First-principles data

Task: estimate the r2SCAN+rVV10 result for the reaction InMe3 → C3H8In* + H* (by C-H scission, with the H going to the surface's N; InMe3 = trimethylindium) on bare TiN(100) (1.16 nm² cell).
Answer: H–N bond length of the newly formed bond in the product 1.07 Å

Q: What does r2SCAN+rVV10 give for the reaction BuNH2 → C4H10N* + H* (by N-H scission, opening one of the surface's Si-N bonds; BuNH2 = butylamine) on non-crystalline Si3N4 with 4.3 surface NH2 and 4.3 surface NH per square nanometer (slab cell with a surface area of 1.16 nm²) (remark: its edge-sharing tetrahedra may be unusually reactive; one patch of a glass that a learned potential made; the slab has a lower form)?
A: The H–N bond length of the newly formed bond in the product is 1.01 Å and the N–Si bond length of the newly formed bond in the product is 1.74 Å.

Q: What does r2SCAN+rVV10 give for the reaction CH3* → CH2* + H* (decomposition of an adsorbed fragment; the group's H moves to a surface N atom that is three or more bonds from its site, and its C atom bonds to a surface Ga atom that is two bonds from its site) at two bonded surface atoms (Ga-CH3 and N-H) on otherwise uncovered (11-20) surface of GaN (lateral cell area of 1.14 nm²)?
A: The length of the newly formed H-N bond in the product is 1.02 Å and the length of the newly formed C-Ga bond in the product is 2.08 Å.

Task: estimate the r2SCAN+rVV10 result for the reaction O-H* + Mo(NtBu)2(NMe2)2 → O-Mo(NtBu)(NHtBu)(NMe2)2* (Mo(NtBu)2(NMe2)2 = bis(tert-butylimido)bis(dimethylamido)molybdenum) on OH-terminated a-WO3 (4.1 OH/nm²) as a model for tungsten native oxide (slab cell with a surface area of 1.46 nm²) (remark: one patch of a glass that a learned potential made).
Answer: H–N bond length of the newly formed bond in the product 1.02 Å and Mo–O bond length of the newly formed bond in the product 2.35 Å